Computed values

compound; functional; remark; result; expt.
Fm-3m ThSe (100)/P213 CoSi (100); r2SCAN+rVV10; -; "work per unit area to separate the interface into two free surfaces 2.76 J/m2; shortest nearest-neighbor distance across the interface 2.49 Å; Φ(ThSe) − Φ(CoSi) -1.95 eV"; -
KNbO3/SrZr0.5Ge0.5O3 interface (substrate: SrZr0.5Ge0.5O3(001)); a dielectric-dependent hybrid + spin-orbit coupling; -; "valence band lineup (KNbO3 measured from SrZr0.5Ge0.5O3) 0.301 eV; calculated band gap of KNbO3 2.935 eV; calculated band gap of SrZr0.5Ge0.5O3 6.727 eV"; -
TiSe/3C-SiC (110) Schottky junction; r²SCAN; -; energy per unit interface area 2.53 J/m2; -
Co (0001) on LaInO3 (100); r2SCAN+rVV10; -; equilibrium interface separation d_eq 1.40 Å; -
R-3m GeSb2Te4 (0001)/Fm-3m MgO (100); r2SCAN+rVV10; -; "work per unit area to separate the interface into two free surfaces 0.32 J/m2; shortest nearest-neighbor distance across the interface 3.41 Å; interfacial dipole shift 0.13 eV"; -
Ga (010) on corundum-structured Al2O3 (0001); r2SCAN+rVV10; this method failed a lab check: a work of adhesion's change between two substrates; "reversible work per unit area to separate the interface into two free surfaces 1.09 J/m2; work of adhesion (limited to the metal's work of cohesion) 1.09 J/m2; Young's contact angle 100 deg"; Ga on Al2O3: work of adhesion 0.345 J/m² (liquid metal, at metal's melting point)
P4mm PbTiO3 (210)/Fm-3m GeTe (100); r2SCAN+rVV10; -; "work per unit area to separate the interface into two free surfaces 0.85 J/m2; shortest nearest-neighbor distance across the interface 1.86 Å; interfacial dipole shift -0.92 eV"; -
film of Pnma TiSi (001) on Pm-3m RbAu (110); r2SCAN+rVV10 with HSE06 band edges; this method failed a lab check: a barrier's change between two metals on one substrate; "n-SBH -0.29 eV; p-SBH 0.47 eV"; -